Calculated properties

| formula | space group | case | functional | E$_{vac}$ − E$_{VBM}$ [eV] |
|---|---|---|---|---|
| sodium titanium oxide Na$_{2}$TiO$_{3}$ | C2/c, #15 | (001) facet, 10.0 Å film | HSE12s | 6.29 |
| Cd$_{3}$Zn$_{2}$S$_{2}$Te$_{3}$ | Imm2, #44 | (100) facet, 8.6 Å film | HSE06 | 5.62 |